Computed values

Compound; Case; Theory; Remark; Result
amorphous InGaZnO4; "O atom (bonded to 2 In, 1 Ga and 1 Zn; to 1 In, 1 Ga and 1 Zn without the defect; 3.55 Å from the defect) at an O vacancy holding one H (charge +1; as H on metal; the missing O was bonded to 1 In and 3 Zn; nearest metals Zn at 1.9 Å, Zn at 2.0 Å, In at 2.0 Å, Zn at 2.8 Å and Zn at 3.3 Å)"; LAK on r2SCAN geometries; "such values missed their lab check; a learned potential made the glass; includes a lasting rearrangement of the glass"; quadrupole coupling C_Q of ¹⁷O -2.91 MHz
SiH3F on Si-terminated C54-TiSi2(111); -; r2SCAN+rVV10//rev-vdW-DF2; "the same calculation in rev-vdW-DF2 missed its lab check on binding energies; some starts fell apart, so it may be short-lived"; "harmonic free energy of adsorption at 10 Pa (200 °C) 0.62 eV; harmonic free energy of adsorption at 10 Pa (300 °C) 0.85 eV; harmonic free energy of adsorption at 10 Pa (400 °C) 1.08 eV"
the gas-phase dissociation AsH(OH) → As(OH) + H; -; r2SCAN-D4//ωB97X-D3(BJ); not checked against measurements; bond dissociation energy at 0 K 2.81 eV
amorphous multicomponent oxide with In, Ga and Zn cations in a mole ratio of 3:2:1; "In atom (bonded to 5 O and 1 H; to 6 O without the defect; 1.79 Å from the defect) at an O vacancy holding one H (charge -1; as H on metal; the missing O was bonded to 2 In and 2 Ga; nearest metals In at 2.0 Å, In at 2.3 Å, Ga at 2.3 Å, Ga at 2.3 Å and In at 2.9 Å)"; HSE06 on r2SCAN geometries; "such values missed their lab check, which had only other elements; a learned potential made the glass; it may ionize in a larger cell; metals trap two of the electrons, and in HSE06 such forms are almost never as stable as charge +1"; quadrupole coupling C_Q of ¹¹⁵In -164 MHz
H3PO4-assisted hydrolysis of the Si–N bond in the silicon nitride cluster model Si(NH2)3-NHSiF3 in aqueous solution; 3 further explicit waters, etchant at 1 mol/L, associative path; ωB97M-V/C-PCM//B3LYP-D4; "this method missed its lab check; probably overstates the barrier, as another protonated group would leave first; ωB97M-V's Si-N barriers are far below those from measured etch rates"; "Gibbs energy barrier at 25 °C (largest rise from the reactants or any minimum reached first, even off the path) 128.4 kJ/mol; log10 of the Eyring rate per bond in s⁻¹ (25 °C, 1 mol/L of etchant) -9.7"
gas-phase reaction [Pb(OH)2]2 → 2 Pb(OH)2; -; PBE0-D3(BJ); not checked against measurements; "dissociation enthalpy at 298 K 161.6 kJ/mol; reaction entropy at 298 K and 1 bar 179 J/(mol K)"
clean Ru(0001); 1-octanethiol adsorbed, 1.57 nm² cell, gas at 10 Pa; transition-state theory on optB88-vdW//r2SCAN+rVV10; "not checked against measurements; crowded by its periodic images"; log10 of the equilibrium fractional coverage by the intact molecule, ignoring reactions (250 °C) 0.0
gaseous C2H5; name: ethyl radical; binary-encounter-Bethe (BEB) theory on Hartree-Fock orbitals with an ωB97M-V threshold; not checked against measurements; electron energy at the peak of the ionization cross section 74 eV